DFT results

Q: What does r2SCAN+D3(BJ) give for CuAgSe₄O₁₀ in #2?
A: The minimum optical phonon frequency ω_min at the Γ point (imaginary modes negative) is 61.16 cm-1.

Task: estimate the DFT (PBEsol) result for SrAgZn in #44.
Answer: minimum optical phonon frequency ω_min at the Γ point (imaginary modes negative) 68.90 cm-1, dimensionless electron–phonon coupling λel-ph 0.343 and electronic mean free path at room temperature 7.384 nm

Q: What does DFT (r2SCAN) give for RuCo₂Ni₂ in #166 (biaxially strained by +1.6% in the (0001) plane, cell otherwise fixed)?
A: The minimum optical phonon frequency ω_min at the Γ point (imaginary modes negative) is 76.81 cm-1.

Q: What does PET-OMAD-S (machine-learned potential) give for Mg4S2SeTe in Cm?
A: The minimum optical phonon frequency ω_min at the Γ point (imaginary modes negative) is 80.34 cm-1.

Q: What does MACE-MPA-0 (machine-learned potential) give for Cd₄ZnS₄Se in #160?
A: The minimum optical phonon frequency ω_min at the Γ point (imaginary modes negative) is 26.73 cm-1.

Q: What does DFT (r2SCAN) give for Nb2Mo3 in C2/m?
A: The minimum optical phonon frequency ω_min at the Γ point (imaginary modes negative) is 148.7 cm-1.

Q: What does hybrid DFT (HSE06) give for tantalum(II) oxide in #129 (lattice fixed to that of VO)?
A: The minimum optical phonon frequency ω_min at the Γ point (imaginary modes negative) is 178.9 cm-1.

Q: What does N12 give for Mn2RuC6As6 in P-31m?
A: The minimum optical phonon frequency ω_min at the Γ point (imaginary modes negative) is 25.03 cm-1.

Task: estimate the MACE-MPA-0 (machine-learned potential) result for ScNbSe₄ in #12.
Answer: minimum optical phonon frequency ω_min at the Γ point (imaginary modes negative) -27.09 cm-1

Q: What does PET-OMat-S (machine-learned potential) give for Ti₃MoRu₂ in #123 (lattice fixed to that of Zr₃MoRu₂)?
A: The minimum optical phonon frequency ω_min at the Γ point (imaginary modes negative) is 62.67 cm-1.

Task: estimate the hybrid DFT (HSE06) result for Li₂Tl₂STe₃ in #5 ((001) biaxial strain, ε = +0.5%).
Answer: minimum optical phonon frequency ω_min at the Γ point (imaginary modes negative) 42.55 cm-1

Q: What does DFT (PBEsol) give for wurtzite BeO in P63mc (+3.6% shear strain between [0001] and [1-100])?
A: The minimum optical phonon frequency ω_min at the Γ point (imaginary modes negative) is 322.7 cm-1, the κl,avg (300 K) is 352.1 W m-1 K-1, the κ_lat ⊥ c at room temperature is 355.5 W m-1 K-1, the c-axis lattice thermal conductivity at room temperature is 345.4 W m-1 K-1 and the average κL at room temperature (isotopically pure) is 359.4 W m-1 K-1.
When unstrained BeO (P63mc) is measured, the thermal conductivity is 2.1 W/(cm K) (density 2.8 g/cm3) and the thermal conductivity is 250 W/(m K) (substrate). When unstrained BeO (bromellite, P63mc) is measured, the thermal conductivity is 370 W/(m K) (in the basal plane).

Q: What does rVV10 give for tin dibromide in #12 (uniaxial [100] strain of -0.75%)?
A: The minimum optical phonon frequency ω_min at the Γ point (imaginary modes negative) is 24.24 cm-1.

Q: What does PET-MAD-S 1.6 (machine-learned potential) give for ScGaAl in #51?
A: The minimum optical phonon frequency ω_min at the Γ point (imaginary modes negative) is 53.38 cm-1.

Q: What does DFT (PBEsol) give for ScSi2NbO8 in I-4?
A: The minimum optical phonon frequency ω_min at the Γ point (imaginary modes negative) is 214.2 cm-1, the mean high-frequency relative permittivity is 5.145, the κl,avg (300 K) is 11.24 W m-1 K-1, the κ_lat ⊥ c at room temperature is 12.87 W m-1 K-1, the c-axis lattice thermal conductivity at room temperature is 7.981 W m-1 K-1 and the average κL at room temperature (isotopically pure) is 11.26 W m-1 K-1.

Task: estimate the DFT (PBEsol) result for Li₂CaI₄ in #12.
Answer: minimum optical phonon frequency ω_min at the Γ point (imaginary modes negative) 32.55 cm-1, mean high-frequency relative permittivity 3.607 and direction-averaged n(0) 1.899

Task: estimate the DFT (PBEsol) result for TaGeP in #129.
Answer: minimum optical phonon frequency ω_min at the Γ point (imaginary modes negative) 90.88 cm-1

Task: estimate the DFT (r2SCAN) result for CdAgCl3 in P-31m.
Answer: minimum optical phonon frequency ω_min at the Γ point (imaginary modes negative) 21.76 cm-1, mean high-frequency relative permittivity 3.557, direction-averaged n(0) 1.886 and birefringence (ne − no) -0.121

Q: What does PET-OMat-S (machine-learned potential) give for YCo₄Ga in #216?
A: The minimum optical phonon frequency ω_min at the Γ point (imaginary modes negative) is 107.3 cm-1.

Q: What does DFT (LDA) give for lead diselenide in #140 (at p = 0.5 GPa)?
A: The minimum optical phonon frequency ω_min at the Γ point (imaginary modes negative) is -50.35 cm-1.

Task: estimate the DFT (r2SCAN) result for CdSnBr6 in R-3.
Answer: minimum optical phonon frequency ω_min at the Γ point (imaginary modes negative) 44.86 cm-1, mean high-frequency relative permittivity 4.800 and direction-averaged n(0) 2.191

Q: What does WC give for SrAlF₆ in #225?
A: The minimum optical phonon frequency ω_min at the Γ point (imaginary modes negative) is 19.42 cm-1.

Q: What does DFT (PBEsol) give for In3Ga2AsSb4 in R3m?
A: The minimum optical phonon frequency ω_min at the Γ point (imaginary modes negative) is 26.17 cm-1.

Q: What does hybrid DFT (HSE06) give for In2SeS in R3m?
A: The minimum optical phonon frequency ω_min at the Γ point (imaginary modes negative) is 43.38 cm-1.

Task: estimate the PBEsol+D4 result for RbKMgH4 in I4mm (at 20 GPa).
Answer: minimum optical phonon frequency ω_min at the Γ point (imaginary modes negative) 120.2 cm-1, mean high-frequency relative permittivity 3.841, direction-averaged n(0) 1.960 and birefringence (ne − no) -0.016

Task: estimate the DFT (r2SCAN) result for TaNb₅As₂P₄ in #44 ((001) biaxial strain, ε = -1%).
Answer: minimum optical phonon frequency ω_min at the Γ point (imaginary modes negative) 62.51 cm-1

Task: estimate the PET-MAD-S 1.6 (machine-learned potential) result for La3In2Ga in P-3m1.
Answer: minimum optical phonon frequency ω_min at the Γ point (imaginary modes negative) 18.52 cm-1

Q: What does DFT (r2SCAN) give for Co₂WSi₃ in #115?
A: The minimum optical phonon frequency ω_min at the Γ point (imaginary modes negative) is 195.9 cm-1.

Task: estimate the HISS result for Pd2AgZn in Fm-3m.
Answer: minimum optical phonon frequency ω_min at the Γ point (imaginary modes negative) 140.5 cm-1

Task: estimate the DFT (r2SCAN) result for InAlP₂ in #115 (at p = 0.5 GPa).
Answer: minimum optical phonon frequency ω_min at the Γ point (imaginary modes negative) 63.33 cm-1

Q: What does rVV10 give for Br₂ICl in #12 ((001) biaxial strain, ε = -1.5%) (remark: doubtful: it relaxed to a cell whose proportions differ from the given one's by over 8%)?
A: The minimum optical phonon frequency ω_min at the Γ point (imaginary modes negative) is 32.47 cm-1.

Task: estimate the DFT (PBEsol) result for InSnSb₂ in #65 (lattice fixed to that of AuSnSb₂).
Answer: minimum optical phonon frequency ω_min at the Γ point (imaginary modes negative) 21.71 cm-1